amorphous Al2O3 on monolayer MoS2, Mo atom (bonded to 5 S at 2.36 to 2.37 Å; 2.4 Å from the defect's centre; 3.0 Å into the monolayer MoS2 from the other interface) at an S vacancy (charge +1; spin moment 1 μB; 1.6 Å into the monolayer MoS2 from the interface) in a stack
functional: HSE06 on HSE06+D3(BJ) geometries
remark: one small model of the interface
intrinsic-atomic-orbital (IAO) charge of Mo (ground state): 0.41 e